DFT results

According to r²SCAN with HSE06 band edges, Ru incorporated on the C sublattice (Ru_C) in beta-SiC (remark: further charges may be stable) has a spectral width of the emission at T = 300 K (e⁻ capture, initial q = +2) of 0.40 eV.
According to r²SCAN with HSE06 band edges, K incorporated on the Ba sublattice (K_Ba) in ordered Ba₀.₂₅Sr₀.₇₅O (Cmmm) (remark: further charges may be stable) has a spectral width of the emission at T = 300 K (e⁻ capture, initial q = 0) of 0.52 eV.
According to r²SCAN with HSE06 band edges, Sb on Sn's site in Sn(SeO3)2 (P21/c) has an emission FWHM at 300 K for hole capture in charge state -1 of 0.69 eV.
At the r²SCAN with HSE06 band edges level, W on Al's site in wurtzite AlN (P63mc) shows a spectral width of the emission at T = 300 K (e⁻ capture, initial q = +2) of 0.66 eV.